{"compound": "monoclinic hafnium dioxide", "space_group": "P21/c", "system": "W–vacancy complex (W_Hf–V_O), O sublattice position coordinated by 4 Hf atoms, mean separation 2.20 Å, total spin magnetization 2 μB (charge state 0), 3 μB (charge state -1), metastable state of the -1 defect", "method": "r²SCAN", "remark": "such values missed their lab check", "relaxation energy (charge 0, from the geometry of charge -1) [eV]": 0.77, "Huang Rhys factor (charge 0, from the geometry of charge -1)": 23, "effective phonon energy (charge 0, along the 0/-1 configuration coordinate) [meV]": 25, "effective phonon energy (charge -1, along the 0/-1 configuration coordinate) [meV]": 24}
{"compound": "aluminum nitride", "system": "Ca–vacancy complex (Ca_Al–V_Al), total magnetization (μB): 1 for q = +1, 0 for q = 0", "method": "HISS", "remark": "the same atoms are lower as another defect; such values missed their lab check", "relaxation energy (charge +1, from the geometry of charge 0) [eV]": 0.89, "Huang Rhys factor (charge +1, from the geometry of charge 0)": 15, "effective phonon energy (charge +1, along the +1/0 configuration coordinate) [meV]": 52, "relaxation energy (charge 0, from the geometry of charge +1) [eV]": 0.94, "Huang Rhys factor (charge 0, from the geometry of charge +1)": 15, "effective phonon energy (charge 0, along the +1/0 configuration coordinate) [meV]": 54}
{"compound": "silicon", "system": "Al–Cr complex (Al_Si–Cr_i), total magnetization (μB): 4 for q = +1, 5 for q = 0", "method": "HISS", "remark": "such values missed their lab check", "relaxation energy (charge +1, from the geometry of charge 0) [eV]": 0.07, "Huang Rhys factor (charge +1, from the geometry of charge 0)": 3.1, "effective phonon energy (charge +1, along the +1/0 configuration coordinate) [meV]": 23, "relaxation energy (charge 0, from the geometry of charge +1) [eV]": 0.08, "Huang Rhys factor (charge 0, from the geometry of charge +1)": 3.3, "effective phonon energy (charge 0, along the +1/0 configuration coordinate) [meV]": 24}
{"compound": "4H-silicon carbide", "space_group": "P63mc", "system": "Al–vacancy complex (Al_Si–V_C), Si at the h site, C at the k site, total moment 0 μB for q = -1 and 1 μB for q = -2, metastable geometry for q = -1", "method": "HSE06", "remark": "the spin is unsure; a lower electronic state was found; such values missed their lab check", "relaxation energy (charge -1, from the geometry of charge -2) [eV]": 0.56, "Huang Rhys factor (charge -1, from the geometry of charge -2)": 15, "effective phonon energy (charge -1, along the -1/-2 configuration coordinate) [meV]": 34, "relaxation energy (charge -2, from the geometry of charge -1) [eV]": 0.54, "Huang Rhys factor (charge -2, from the geometry of charge -1)": 14, "effective phonon energy (charge -2, along the -1/-2 configuration coordinate) [meV]": 34}